## Mg7NiO8 (#123)
vdW-DF-cx results
remark: doubtful: the moment doesn't fit the electron count, so bands are partly filled on this k-mesh
largest spin moment on one atom: 1.177 μB

## LaYInGa(110) (#216), 10.5 Å thick film
optB86b-vdW results
density of states within about 0.2 eV of the Fermi level: 0.802 states/eV per atom

## PtTa2S6 (#12), atomically thin sheet, layer number N = 1
rev-vdW-DF2 results
work function: 5.58 eV

## CsRbPdS2 (#44)
HSE03 results
computed band gap: 2.01 eV

## Cu2HgGeSTe3 (#8)
SCAN+rVV10 results
remark: doubtful: it includes the strain energy of another functional's geometry
formation energy: -0.16 eV/atom

## Pd2AsTe(001) (#14), 8.6 Å thick film
HSE results
work function: 4.88 eV

## Mg6Pd2Cu (P-3m1)
r2SCAN+rVV10 results
density of states within about 0.4 eV of the Fermi level: 0.317 states/eV per atom

## ZrNb2C2, (100) film, about 10 Å thick (on the ordered crystal's own axes)
HSE results
work function: 3.38 eV